* Al0.25Ga0.75N capped with Si3N4 on its polar surfaces, Al atom (bonded to 3 N at 1.87 to 1.88 Å and 1 Se at 2.38 Å; bonded to the added Se; 1.0 Å into the Al0.25Ga0.75N from the interface at the metal face (0001) of Al0.25Ga0.75N) at an N dangling bond (backed by two Si and one Al) with Se in place of the N (charge 0; 1.4 Å into the amorphous Si3N4 from the interface at the metal face (0001) of Al0.25Ga0.75N) in a stack: HSE06 (remark: one small model of the interface) intrinsic-atomic-orbital (IAO) charge of Al (ground state) 0.95 e
* Si3N4 with an overlayer of SiO2, added Al atom (bonded to 3 N at 1.84 to 1.91 Å; 2.1 Å into the amorphous Si3N4 from the interface) at a Si dangling bond (backed by three N) with Al in place of the Si (charge -1; spin moment 1 μB; 2.1 Å into the amorphous Si3N4 from the interface) in a stack: HSE06 (remark: one small model of the interface) intrinsic-atomic-orbital (IAO) charge of Al (ground state) 0.70 e